First-principles data

Formula & Space group & System & Functional & Remark & Result \\
\hline
fluorosilicate glass (SiOF) with 7 atomic percent fluorine (model composition Si$_{36}$F$_8$O$_{68}$) & - & one NO molecule, static, min.-energy site, 1 cell, d(center–nearest atom) = 3.01 Å in pristine glass, min. contact d(N···F) = 2.92 Å & r²SCAN+rVV10 & the glass is a bond-switching model; the search can miss sites where the gas takes an electron or reacts & harmonic wavenumber of the guest with the glass held still (highest mode) 1970 cm-1; harmonic wavenumber of the guest with the glass held still (2nd highest mode) 130 cm-1; harmonic wavenumber of the guest with the glass held still (3rd highest mode) 70 cm-1; harmonic wavenumber of the guest with the glass held still (4th highest mode) 60 cm-1; harmonic wavenumber of the guest with the glass held still (5th highest mode) 50 cm-1; harmonic wavenumber of the guest with the glass held still (6th highest mode) 50 cm-1 \\
a-InGaZnO$_4$ & - & Zn atom (bonded to 4 O; 3.31 Å from the defect) at an O vacancy holding one H (charge +1; as H on metal; the missing O was bonded to 1 In and 2 Ga; nearest metals Ga at 1.9 Å, Ga at 2.1 Å, In at 2.3 Å, Zn at 2.8 Å and Zn at 3.1 Å) & HSE06 on r²SCAN geometries & such values missed their lab check; a learned potential made the glass; includes a lasting rearrangement of the glass & quadrupole coupling C_Q of ⁶⁷Zn 25.5 MHz \\
the gas-phase dissociation SiF4⁺ → SiF3 + F⁺ & - & - & ωB97M-V//ωB97X-D3(BJ) & not checked against measurements; unsure, as CCSD(T) disagrees & dissociation energy at 0 K 9.33 eV \\
interstitial H in amorphous Ga-Zn oxide (Ga:Zn = 2:1) & - & 168-atom sample no. 5 & r2SCAN & a learned potential made the glass; the activation energy is too high, to judge by measurements & long-range migration barrier from the deepest site (charge +1) 1.07 eV \\
H-terminated Si(001)-(2×1) except at the reaction site & - & reaction GeH3* + H* → GeH2* + H2(g) (elimination from an adsorbed fragment; the group's H leaves with the other site's H) at the two atoms of one dimer (Ge-GeH3 and Ge-H), lateral cell area of 2.36 nm² & RPBE//r²SCAN+rVV10 & not checked against measurements; may be too high, as the path was followed without spin & activation barrier 1.84 eV \\
non-crystalline Ga-Zn oxide of metal composition Ga:Zn = 1:1 & - & O atom (of a hydroxyl; neighbours Ga at 1.87 Å (which has 4 O), Ga at 2.06 Å (5 O); H at 0.972 Å; 0.97 Å from the defect) at interstitial H (charge +1; as a hydroxyl; nearest metals Ga at 2.4 Å, Ga at 2.4 Å, Ga at 2.9 Å, Ga at 3.1 Å and Ga at 3.7 Å) & r2SCAN & not checked against measurements; a learned potential made the glass; without the cell's charged background, about 0.2 eV higher per unit of positive charge; with the core hole its sign may differ & initial-state O 1s binding-energy shift (relative to its element's mean in the defect-free film) 0.89 eV; initial-state O 1s binding-energy shift (relative to the same atom without the defect) 1.10 eV \\
NbOI$_2$-type phase of monolayer NbOI$_2$ & - & at +2% strain along the metal-oxygen chain axis with the other axis held, uniform polarization reversal at fixed lattice & LDA & not checked against measurements & switching barrier 13.77 meV per 8-atom cell \\
amorphous HfO$_2$ with 6.7×10¹⁴ OH/cm² & - & reaction Hf(NEtMe)4 → HfC12H32N4(H)* (in which the surface's O-H bond parts, with what it took from the surface in brackets; Hf(NEtMe)4 = tetrakis(ethylmethylamido)hafnium) at a full inhibitor layer of bis(dimethylamino)dimethylsilane (bound by SiMe2(NMe2)2 + H* → SiC4H12N* + C2H7N; 1.7 per nm²), less one molecule per cell,, in-plane cell area 1.19 nm², pressure of the gas 10 Pa & transition-state theory on rev-vdW-DF2//r²SCAN+rVV10 & not checked against measurements; a product has no bond to the surface, and might desorb; crowded by its periodic images; one patch of a glass that a learned potential made; the product can fall back, so it assumes a further step that takes 1 s; with estimated vibrations & log10 of the net rate per site in s⁻¹, ignoring competing reactions (150 °C) -5.1; log10 of the net rate per site in s⁻¹, ignoring competing reactions (250 °C) -8.0; log10 of the net rate per site in s⁻¹, ignoring competing reactions (350 °C) -10.0 \\
amorphous indium gallium zinc oxide with an atomic ratio of In:Ga:Zn = 2:1:1 & - & O atom (neighbours Ga at 1.84 Å (which has 4 O), In at 2.11 Å (4 O), In at 2.18 Å (5 O); 3.23 Å from the defect) at an O vacancy (charge +1; the missing O was bonded to 4 In; nearest metals In at 1.9 Å, In at 2.3 Å, In at 2.5 Å, In at 2.7 Å and In at 3.6 Å) & r2SCAN & not checked against measurements; a learned potential made the glass; this form is never the stable one in HSE06 & isotropic ¹⁷O hyperfine coupling -47.7 MHz; principal ¹⁷O hyperfine value (smallest in size) -38.7 MHz; principal ¹⁷O hyperfine value (middle in size) -38.9 MHz; principal ¹⁷O hyperfine value (largest in size) -65.5 MHz \\
aluminum phosphide & F$\bar{4}$3m & substitutional Tl on the Al site at the (111) intrinsic stacking fault, q = 0, with respect to the same defect in the bulk & PBEsol on rescaled r²SCAN geometries (VASP) & not checked against measurements & site energy (0.4 Å from the fault's middle towards the cation face, in hexagonal stacking) -0.002 eV; site energy (2.8 Å from the fault's middle towards the anion face, in hexagonal stacking) -0.018 eV \\
graphite (0001) substrate & - & one impact of a neutral 14 eV Ar atom, θ$_i$ = 45° from the normal, impact parameters b$_1$ = 1.90 Å and b$_2$ = 0.92 Å (both top-layer C), T$_s$ = 0 K & r²SCAN molecular dynamics & not checked against measurements; one trajectory, not a mean & kinetic energy of the reflected Ar 6.08 eV; share of its energy that the reflected Ar keeps 43.4 %; exit angle of the reflected Ar (from the normal) 58 degrees; scattering angle of the reflected Ar (from its incident direction) 77 degrees \\
amorphous Al2O3 with 7.2 OH per nm² & - & dimethylbis(methylcyclopentadienyl)hafnium adsorbed, 2.22 nm² cell, gas at 10 Pa & transition-state theory on rev-vdW-DF2//r²SCAN+rVV10 & not checked against measurements; includes a surface proton's move; one patch of a glass that a learned potential made; the slab has a lower form & log10 of the equilibrium fractional coverage by the intact molecule, ignoring reactions (250 °C) -6.1 \\
single N-for-O substitution in an amorphous oxide with cation composition In:Ga:Zn = 1:1:2 & - & 3-fold O site, pre-defect distances 1.86/1.88 Å to Ga and 1.99 Å to Zn & HISS & a learned potential made the glass; not checked against measurements, and a related check on crystals missed; one site in one model & reaction energy of filling the O vacancy (negative if favourable) (from ½N2, charge 0 when empty and -1 when filled, Fermi level at the conduction band minimum) -0.44 eV; reaction energy of filling the O vacancy (negative if favourable) (from ½N2, charge +2 when empty and -1 when filled, Fermi level at the conduction band minimum) -1.94 eV \\
gas-phase dissociative electron attachment e⁻ + n-C3F7I → CF3CF2CFI⁻ + F & - & parent molecule: heptafluoro-1-iodopropane & r²SCAN-D4//ωB97X-D3(BJ) & not checked against measurements & thermochemical threshold energy at 0 K 2.51 eV \\
gas-phase reaction MoOF4 + Si(OH)(OSiH3)3 → Mo(OSi(OSiH3)3)(OH)F4 & - & second reactant: a molecular model of a lone silanol; surface modeled: silica & PBE0-D3(BJ)//ωB97X-D3(BJ) & not checked against measurements & reaction enthalpy at 298 K 8.1 kJ/mol \\
gaseous SiF2(OMe) & - & name: difluoro(methoxo)silicon & B2GP-PLYP-D3(BJ)//ωB97X-D3(BJ) & not checked against measurements & vertical ionization energy 9.38 eV; adiabatic ionization energy 7.82 eV; vertical electron affinity 1.08 eV; adiabatic electron affinity 1.94 eV; anion vertical detachment energy 2.84 eV \\